Computed values

RPBE predicts that migration of Al along a Σ3 [1-10](111) symmetric tilt grain boundary in fcc-Cu (remark: the same calculation in r2SCAN missed its lab check) has an E<sub>m</sub>(Al_Cu–V_Cu) along [1-10] of 0.66 eV and an E<sub>m</sub>(Al_Cu–V_Cu) along [11-2] of 0.66 eV.